Task: estimate the HISS result for an O vacancy with added 2 H near the interface of amorphous Al2O3 on amorphous InGaZnO4 (2.0 Å into the amorphous Al2O3 from interface 2) (remark: one site in one model; a lower structure may be missing; not checked against measurements).
Answer: energy required to remove 2 H as free atoms, with the charge staying at +2 4.83 eV and energy released on binding 2 free H atoms, for E<sub>F</sub> = E<sub>CBM</sub> of amorphous InGaZnO<sub>4</sub> 4.83 eV